First-principles data

- amorphous gallium zinc oxide with an atomic Ga:Zn ratio of 5:1, O atom (bonded to 3 Ga; 2.68 Å from the defect) at an O vacancy holding one H (charge -1; as H on metal; the missing O was bonded to 3 Ga; nearest metals Ga at 1.6 Å, Ga at 1.7 Å, Ga at 2.2 Å, Ga at 3.2 Å and Ga at 3.3 Å): DFT (r2SCAN) (remark: not checked against measurements; a learned potential made the glass; metals trap two of the electrons; without the cell's charged background, about 0.2 eV higher per unit of positive charge; with the core hole its sign may differ) initial-state chemical shift of the O 1s binding energy from its mean in the defect-free film -0.01 eV, ΔE_B(O 1s, initial state) with respect to the same site in the defect-free cell -0.08 eV
- amorphous In-Ga-Zn oxide (In:Ga:Zn = 2:1:2), O atom (bonded to 2 In, 1 Ga and 1 Zn; 3.19 Å from the defect) at an O vacancy holding one H (charge +1; as H on metal; the missing O was bonded to 1 In, 1 Ga and 1 Zn; nearest metals Ga at 1.9 Å, Zn at 2.2 Å, Zn at 2.7 Å, In at 3.0 Å and Ga at 3.7 Å): DFT (r2SCAN) (remark: not checked against measurements; a learned potential made the glass; without the cell's charged background, about 0.2 eV higher per unit of positive charge; with the core hole its sign may differ) initial-state chemical shift of the O 1s binding energy from its mean in the defect-free film 0.52 eV, ΔE_B(O 1s, initial state) with respect to the same site in the defect-free cell 0.10 eV
- amorphous multicomponent oxide with In, Ga and Zn cations in a mole ratio of 1:1:2, O atom (of a hydroxyl; neighbours Ga at 1.85 Å (which has 4 O), Zn at 1.97 Å (4 O); H at 0.996 Å; 1.0 Å from the defect) at interstitial H (charge -1; as a hydroxyl; nearest metals Ga at 2.3 Å, Zn at 2.5 Å, Ga at 2.5 Å, Ga at 2.8 Å and Zn at 3.0 Å): DFT (r2SCAN) (remark: not checked against measurements; a learned potential made the glass; metals trap two of the electrons, and in HSE06 such forms are almost never as stable as charge +1; includes a lasting rearrangement of the glass; without the cell's charged background, about 0.2 eV higher per unit of positive charge; with the core hole its sign may differ) initial-state chemical shift of the O 1s binding energy from its mean in the defect-free film 0.40 eV, ΔE_B(O 1s, initial state) with respect to the same site in the defect-free cell -0.16 eV
- amorphous indium gallium oxide with an atomic In:Ga ratio of 2:1, O atom (bonded to 3 In; 2.33 Å from the defect) at an O vacancy (charge +2; the missing O was bonded to 3 In and 1 Ga; nearest metals In at 2.4 Å, Ga at 2.5 Å, In at 2.5 Å, In at 2.6 Å and Ga at 3.3 Å): DFT (r2SCAN) (remark: not checked against measurements; a learned potential made the glass; includes a lasting rearrangement of the glass; without the cell's charged background, about 0.2 eV higher per unit of positive charge; with the core hole its sign may differ) initial-state chemical shift of the O 1s binding energy from its mean in the defect-free film -0.38 eV, ΔE_B(O 1s, initial state) with respect to the same site in the defect-free cell 0.45 eV
- amorphous multicomponent oxide with In, Ga and Zn cations in a mole ratio of 1:3:6, O atom (bonded to 1 In and 3 Zn; 2.75 Å from the defect) at an O vacancy (charge 0; the missing O was bonded to 1 Ga and 3 Zn; nearest metals Ga at 1.6 Å, Zn at 1.6 Å, Zn at 2.1 Å, Zn at 2.4 Å and Ga at 3.4 Å): DFT (r2SCAN) (remark: not checked against measurements; a learned potential made the glass; with the core hole its sign may differ) initial-state chemical shift of the O 1s binding energy from its mean in the defect-free film 0.48 eV, ΔE_B(O 1s, initial state) with respect to the same site in the defect-free cell 0.17 eV
- amorphous indium zinc oxide with an atomic In:Zn ratio of 2:1, O atom (bonded to 4 In; 3.56 Å from the defect) at an O vacancy (charge +2; the missing O was bonded to 3 In; nearest metals In at 2.0 Å, In at 2.0 Å, In at 2.2 Å, In at 3.4 Å and In at 3.4 Å): DFT (r2SCAN) (remark: not checked against measurements; a learned potential made the glass; without the cell's charged background, about 0.2 eV higher per unit of positive charge; with the core hole its sign may differ) initial-state chemical shift of the O 1s binding energy from its mean in the defect-free film 0.23 eV, ΔE_B(O 1s, initial state) with respect to the same site in the defect-free cell 0.27 eV
- amorphous multicomponent oxide with In, Ga and Zn cations in a mole ratio of 3:1:1, O atom (bonded to 4 In; 3.23 Å from the defect) at an O vacancy with one H 2.9 Å away (charge -1; as H on metal; the missing O was bonded to 2 In, 1 Ga and 1 Zn; the metals nearest to the vacant site are Ga at 1.4 Å, In at 2.0 Å, In at 2.2 Å, Zn at 2.4 Å and Ga at 3.2 Å): DFT (r2SCAN) (remark: not checked against measurements; a learned potential made the glass; the structure isn't a minimum in HSE06; it may ionize in a larger cell; metals trap two of the electrons, and in HSE06 such forms are almost never as stable as charge +1; without the cell's charged background, about 0.2 eV higher per unit of positive charge; with the core hole its sign may differ) initial-state chemical shift of the O 1s binding energy from its mean in the defect-free film -0.34 eV, ΔE_B(O 1s, initial state) with respect to the same site in the defect-free cell -0.01 eV
- amorphous multicomponent oxide with In, Ga and Zn cations in a mole ratio of 4:1:1, O atom (bonded to 4 In; 3.88 Å from the defect) at interstitial H (charge -1; as H on metal; nearest metals In at 1.9 Å, In at 2.0 Å, In at 2.7 Å, In at 2.9 Å and In at 3.5 Å): DFT (r2SCAN) (remark: not checked against measurements; a learned potential made the glass; usually not the lowest form at this charge; without the cell's charged background, about 0.2 eV higher per unit of positive charge; with the core hole its sign may differ) initial-state chemical shift of the O 1s binding energy from its mean in the defect-free film 0.30 eV, ΔE_B(O 1s, initial state) with respect to the same site in the defect-free cell -0.12 eV
- Ga₂O₃ in the amorphous phase, O atom (bonded to 3 Ga; 3.33 Å from the defect) at an O vacancy (charge +2; the missing O was bonded to 3 Ga; nearest metals Ga at 1.9 Å, Ga at 2.1 Å, Ga at 2.4 Å, Ga at 3.5 Å and Ga at 3.5 Å): DFT (r2SCAN) (remark: not checked against measurements; a learned potential made the glass; without the cell's charged background, about 0.2 eV higher per unit of positive charge; with the core hole its sign may differ) initial-state chemical shift of the O 1s binding energy from its mean in the defect-free film 0.91 eV, ΔE_B(O 1s, initial state) with respect to the same site in the defect-free cell 0.18 eV
- amorphous In-Ga oxide (In:Ga = 3:1), O atom (bonded to 1 In and 2 Ga; 3.98 Å from the defect) at an O vacancy holding two H (charge 0; as two H on metals; the missing O was bonded to 3 In and 1 Ga; nearest metals In at 2.1 Å, Ga at 2.2 Å, In at 2.3 Å, In at 2.4 Å and In at 3.3 Å): DFT (r2SCAN) (remark: not checked against measurements; a learned potential made the glass; with the core hole its sign may differ) initial-state chemical shift of the O 1s binding energy from its mean in the defect-free film -0.21 eV, ΔE_B(O 1s, initial state) with respect to the same site in the defect-free cell -0.06 eV
- amorphous InGaZnO4, O atom (bonded to 1 In, 1 Ga and 1 Zn; 2.68 Å from the defect) at an O vacancy with one H 2.4 Å away (charge -1; as H on metal; the missing O was bonded to 3 In and 1 Ga; the metals nearest to the vacant site are Ga at 1.4 Å, In at 1.9 Å, In at 2.1 Å, In at 2.5 Å and Ga at 3.4 Å): DFT (r2SCAN) (remark: not checked against measurements; a learned potential made the glass; it may ionize in a larger cell; metals trap two of the electrons, and in HSE06 such forms are almost never as stable as charge +1; without the cell's charged background, about 0.2 eV higher per unit of positive charge; with the core hole its sign may differ) initial-state chemical shift of the O 1s binding energy from its mean in the defect-free film -0.14 eV, ΔE_B(O 1s, initial state) with respect to the same site in the defect-free cell -0.19 eV
- amorphous multicomponent oxide with In, Ga and Zn cations in a mole ratio of 2:3:1, O atom (neighbours Ga at 1.87 Å (which has 5 O), Ga at 1.92 Å (4 O), Zn at 2.05 Å (5 O); 2.42 Å from the defect) at an O vacancy holding one H (charge -1; as H on metal; the missing O was bonded to 1 In, 2 Ga and 1 Zn; nearest metals Zn at 1.6 Å, Ga at 2.0 Å, Ga at 2.1 Å, In at 2.5 Å and Ga at 2.9 Å): DFT (r2SCAN) (remark: not checked against measurements; a learned potential made the glass; it may ionize in a larger cell; metals trap two of the electrons, and in HSE06 such forms are almost never as stable as charge +1; without the cell's charged background, about 0.2 eV higher per unit of positive charge; with the core hole its sign may differ) initial-state chemical shift of the O 1s binding energy from its mean in the defect-free film 0.01 eV, ΔE_B(O 1s, initial state) with respect to the same site in the defect-free cell -0.71 eV
- amorphous In-Ga-Zn oxide (In:Ga:Zn = 5:1:6), O atom (bonded to 3 In and 1 Zn; 2.70 Å from the defect) at an O vacancy with one H 2.5 Å away (charge -1; as H on metal; the missing O was bonded to 2 In and 2 Zn; the metals nearest to the vacant site are In at 1.6 Å, In at 1.9 Å, In at 2.5 Å, Zn at 2.5 Å and Zn at 2.8 Å): DFT (r2SCAN) (remark: not checked against measurements; a learned potential made the glass; it may ionize in a larger cell; metals trap two of the electrons, and in HSE06 such forms are almost never as stable as charge +1; includes a lasting rearrangement of the glass; without the cell's charged background, about 0.2 eV higher per unit of positive charge; with the core hole its sign may differ) initial-state chemical shift of the O 1s binding energy from its mean in the defect-free film -0.41 eV, ΔE_B(O 1s, initial state) with respect to the same site in the defect-free cell -0.12 eV
- amorphous In-Ga-Zn oxide (In:Ga:Zn = 1:4:1), O atom (bonded to 1 In, 1 Ga and 1 Zn; 2.68 Å from the defect) at an O vacancy holding one H (charge +1; as H on metal; the missing O was bonded to 1 In, 1 Ga and 2 Zn; nearest metals Zn at 1.9 Å, Zn at 1.9 Å, In at 2.2 Å, Ga at 2.5 Å and Ga at 3.6 Å): DFT (r2SCAN) (remark: not checked against measurements; a learned potential made the glass; without the cell's charged background, about 0.2 eV higher per unit of positive charge; with the core hole its sign may differ) initial-state chemical shift of the O 1s binding energy from its mean in the defect-free film 0.09 eV, ΔE_B(O 1s, initial state) with respect to the same site in the defect-free cell 0.06 eV
- In₂O₃ in the amorphous phase, O atom (bonded to 3 In; 3.71 Å from the defect) at interstitial H (charge -1; as a hydroxyl; nearest metals In at 2.4 Å, In at 2.6 Å, In at 2.6 Å, In at 2.9 Å and In at 2.9 Å): DFT (r2SCAN) (remark: not checked against measurements; a learned potential made the glass; it may ionize in a larger cell; metals trap two of the electrons, and in HSE06 such forms are almost never as stable as charge +1; includes a lasting rearrangement of the glass; without the cell's charged background, about 0.2 eV higher per unit of positive charge; with the core hole its sign may differ) initial-state chemical shift of the O 1s binding energy from its mean in the defect-free film 0.12 eV, ΔE_B(O 1s, initial state) with respect to the same site in the defect-free cell -0.02 eV
- amorphous multicomponent oxide with In, Ga and Zn cations in a mole ratio of 2:1:3, O atom (bonded to 2 In and 2 Zn; 2.77 Å from the defect) at interstitial H (charge -1; as H on metal; nearest metals Zn at 1.6 Å, Zn at 1.7 Å, Zn at 2.8 Å, Zn at 2.8 Å and Ga at 3.0 Å): DFT (r2SCAN) (remark: not checked against measurements; a learned potential made the glass; usually not the lowest form at this charge; without the cell's charged background, about 0.2 eV higher per unit of positive charge; with the core hole its sign may differ) initial-state chemical shift of the O 1s binding energy from its mean in the defect-free film -0.18 eV, ΔE_B(O 1s, initial state) with respect to the same site in the defect-free cell -0.03 eV
- amorphous In-Ga-Zn oxide (In:Ga:Zn = 3:2:1), O atom (bonded to 2 In and 1 Ga; 2.80 Å from the defect) at interstitial H (charge +1; as a hydroxyl; nearest metals In at 2.6 Å, In at 2.6 Å, Ga at 2.6 Å, Ga at 2.7 Å and In at 3.0 Å): DFT (r2SCAN) (remark: not checked against measurements; a learned potential made the glass; without the cell's charged background, about 0.2 eV higher per unit of positive charge; with the core hole its sign may differ) initial-state chemical shift of the O 1s binding energy from its mean in the defect-free film -0.20 eV, ΔE_B(O 1s, initial state) with respect to the same site in the defect-free cell 0.20 eV
- amorphous In-Zn oxide (In:Zn = 1:3), O atom (bonded to 3 In and 1 Zn; 3.13 Å from the defect) at interstitial H (charge -1; as H on metal; nearest metals Zn at 1.7 Å, Zn at 1.8 Å, Zn at 2.4 Å, Zn at 3.0 Å and Zn at 3.3 Å): DFT (r2SCAN) (remark: not checked against measurements; a learned potential made the glass; it may ionize in a larger cell; usually not the lowest form at this charge; without the cell's charged background, about 0.2 eV higher per unit of positive charge; with the core hole its sign may differ) initial-state chemical shift of the O 1s binding energy from its mean in the defect-free film 0.04 eV, ΔE_B(O 1s, initial state) with respect to the same site in the defect-free cell -0.01 eV
- amorphous Ga-Zn oxide (Ga:Zn = 1:5), O atom (bonded to 4 Zn; 3.07 Å from the defect) at an O vacancy holding two H (charge 0; as two H on metals; the missing O was bonded to 4 Zn; nearest metals Zn at 1.6 Å, Zn at 2.1 Å, Zn at 2.1 Å, Zn at 2.7 Å and Zn at 3.5 Å): DFT (r2SCAN) (remark: not checked against measurements; a learned potential made the glass; includes a lasting rearrangement of the glass; with the core hole its sign may differ) initial-state chemical shift of the O 1s binding energy from its mean in the defect-free film 0.23 eV, ΔE_B(O 1s, initial state) with respect to the same site in the defect-free cell 0.31 eV
- amorphous indium gallium oxide with an atomic In:Ga ratio of 1:1, O atom (bonded to 1 In and 2 Ga; 3.75 Å from the defect) at an O vacancy (charge +2; the missing O was bonded to 3 In; nearest metals In at 2.7 Å, In at 2.7 Å, Ga at 2.8 Å, In at 2.9 Å and In at 3.2 Å): DFT (r2SCAN) (remark: not checked against measurements; a learned potential made the glass; without the cell's charged background, about 0.2 eV higher per unit of positive charge; with the core hole its sign may differ) initial-state chemical shift of the O 1s binding energy from its mean in the defect-free film 0.07 eV, ΔE_B(O 1s, initial state) with respect to the same site in the defect-free cell 0.12 eV
- amorphous multicomponent oxide with In, Ga and Zn cations in a mole ratio of 5:1:3, O atom (of a hydroxyl; neighbours Zn at 2.10 Å (which has 5 O), In at 2.16 Å (6 O), In at 2.23 Å (5 O); H at 0.977 Å; 0.98 Å from the defect) at interstitial H (charge +1; as a hydroxyl; nearest metals Zn at 2.4 Å, Zn at 2.5 Å, Zn at 2.5 Å, In at 2.6 Å and In at 2.7 Å): DFT (r2SCAN) (remark: not checked against measurements; a learned potential made the glass; the structure isn't a minimum in HSE06; includes a lasting rearrangement of the glass; without the cell's charged background, about 0.2 eV higher per unit of positive charge; with the core hole its sign may differ) initial-state chemical shift of the O 1s binding energy from its mean in the defect-free film 0.94 eV, ΔE_B(O 1s, initial state) with respect to the same site in the defect-free cell 0.96 eV
- amorphous multicomponent oxide with In, Ga and Zn cations in a mole ratio of 1:1:4, O atom (bonded to 1 Ga and 3 Zn; 2.92 Å from the defect) at interstitial H (charge -1; as H on metal; nearest metals Zn at 1.6 Å, Ga at 2.2 Å, Ga at 2.6 Å, Ga at 3.0 Å and Zn at 3.1 Å): DFT (r2SCAN) (remark: not checked against measurements; a learned potential made the glass; usually not the lowest form at this charge; includes a lasting rearrangement of the glass; without the cell's charged background, about 0.2 eV higher per unit of positive charge; with the core hole its sign may differ) initial-state chemical shift of the O 1s binding energy from its mean in the defect-free film -0.08 eV, ΔE_B(O 1s, initial state) with respect to the same site in the defect-free cell -0.32 eV
- amorphous In-Ga oxide (In:Ga = 1:2), O atom (bonded to 2 Ga; 1.63 Å from the defect) at interstitial H (charge +1; as a hydroxyl; nearest metals Ga at 2.2 Å, Ga at 2.4 Å, Ga at 2.7 Å, Ga at 2.7 Å and Ga at 2.8 Å): DFT (r2SCAN) (remark: not checked against measurements; a learned potential made the glass; includes a lasting rearrangement of the glass; without the cell's charged background, about 0.2 eV higher per unit of positive charge; with the core hole its sign may differ) initial-state chemical shift of the O 1s binding energy from its mean in the defect-free film -0.20 eV, ΔE_B(O 1s, initial state) with respect to the same site in the defect-free cell 0.16 eV
- amorphous In-Zn oxide (In:Zn = 1:2), O atom (neighbours In at 2.06 Å (which has 3 O), In at 2.19 Å (6 O), In at 2.20 Å (6 O); 1.71 Å from the defect) at an O vacancy with two H 4.1 and 4.2 Å away (charge 0; as two H on metals; the missing O was bonded to 4 In; the metals nearest to the vacant site are In at 2.3 Å, In at 2.6 Å, In at 2.6 Å, In at 2.8 Å and Zn at 3.0 Å): DFT (r2SCAN) (remark: not checked against measurements; a learned potential made the glass; with the core hole its sign may differ) initial-state chemical shift of the O 1s binding energy from its mean in the defect-free film -0.31 eV, ΔE_B(O 1s, initial state) with respect to the same site in the defect-free cell -0.65 eV
- amorphous gallium zinc oxide with an atomic Ga:Zn ratio of 2:1, O atom (bonded to 2 Ga and 2 Zn; 3.07 Å from the defect) at an O vacancy (charge +2; the missing O was bonded to 2 Ga and 2 Zn; nearest metals Ga at 2.2 Å, Zn at 2.4 Å, Ga at 2.4 Å, Zn at 2.7 Å and Zn at 2.8 Å): DFT (r2SCAN) (remark: not checked against measurements; a learned potential made the glass; without the cell's charged background, about 0.2 eV higher per unit of positive charge; with the core hole its sign may differ) initial-state chemical shift of the O 1s binding energy from its mean in the defect-free film -0.04 eV, ΔE_B(O 1s, initial state) with respect to the same site in the defect-free cell 0.17 eV
- amorphous indium gallium oxide with an atomic In:Ga ratio of 1:5, O atom (bonded to 4 Ga; 2.60 Å from the defect) at an O vacancy holding two H (charge 0; as two H on metals; the missing O was bonded to 3 Ga; nearest metals Ga at 1.9 Å, Ga at 1.9 Å, Ga at 2.1 Å, Ga at 3.1 Å and Ga at 3.6 Å): DFT (r2SCAN) (remark: not checked against measurements; a learned potential made the glass; with the core hole its sign may differ) initial-state chemical shift of the O 1s binding energy from its mean in the defect-free film 0.09 eV, ΔE_B(O 1s, initial state) with respect to the same site in the defect-free cell 0.01 eV
- amorphous gallium zinc oxide with an atomic Ga:Zn ratio of 1:2, O atom (bonded to 1 Ga and 3 Zn; 3.26 Å from the defect) at interstitial H (charge -1; as H on metal; nearest metals Zn at 1.6 Å, Ga at 2.9 Å, Zn at 3.0 Å, Zn at 3.2 Å and Ga at 3.4 Å): DFT (r2SCAN) (remark: not checked against measurements; a learned potential made the glass; usually not the lowest form at this charge; without the cell's charged background, about 0.2 eV higher per unit of positive charge; with the core hole its sign may differ) initial-state chemical shift of the O 1s binding energy from its mean in the defect-free film 0.05 eV, ΔE_B(O 1s, initial state) with respect to the same site in the defect-free cell -0.14 eV
- amorphous gallium zinc oxide with an atomic Ga:Zn ratio of 1:1, O atom (bonded to 2 Ga and 1 Zn; 2.85 Å from the defect) at an O vacancy holding one H (charge +1; as H on metal; the missing O was bonded to 1 Ga and 3 Zn; nearest metals Ga at 1.9 Å, Zn at 2.1 Å, Zn at 2.7 Å, Ga at 2.8 Å and Zn at 3.1 Å): DFT (r2SCAN) (remark: not checked against measurements; a learned potential made the glass; without the cell's charged background, about 0.2 eV higher per unit of positive charge; with the core hole its sign may differ) initial-state chemical shift of the O 1s binding energy from its mean in the defect-free film 0.16 eV, ΔE_B(O 1s, initial state) with respect to the same site in the defect-free cell 0.17 eV
- amorphous indium zinc oxide with an atomic In:Zn ratio of 1:5, O atom (bonded to 4 Zn; 2.81 Å from the defect) at interstitial H (charge -1; as a hydroxyl; nearest metals Zn at 2.3 Å, Zn at 2.3 Å, Zn at 2.5 Å, Zn at 2.5 Å and In at 2.6 Å): DFT (r2SCAN) (remark: not checked against measurements; a learned potential made the glass; it may ionize in a larger cell; metals trap two of the electrons, and in HSE06 such forms are almost never as stable as charge +1; without the cell's charged background, about 0.2 eV higher per unit of positive charge; with the core hole its sign may differ) initial-state chemical shift of the O 1s binding energy from its mean in the defect-free film 0.45 eV, ΔE_B(O 1s, initial state) with respect to the same site in the defect-free cell 0.04 eV
- amorphous multicomponent oxide with In, Ga and Zn cations in a mole ratio of 1:2:1, O atom (bonded to 1 Ga and 2 Zn; to 2 Ga and 2 Zn without the defect; 2.65 Å from the defect) at an O vacancy (charge +2; the missing O was bonded to 2 Ga and 1 Zn; nearest metals Ga at 1.9 Å, Zn at 2.3 Å, Ga at 2.6 Å, Zn at 3.2 Å and Zn at 3.2 Å): DFT (r2SCAN) (remark: not checked against measurements; a learned potential made the glass; without the cell's charged background, about 0.2 eV higher per unit of positive charge; with the core hole its sign may differ) initial-state chemical shift of the O 1s binding energy from its mean in the defect-free film -0.16 eV, ΔE_B(O 1s, initial state) with respect to the same site in the defect-free cell -0.72 eV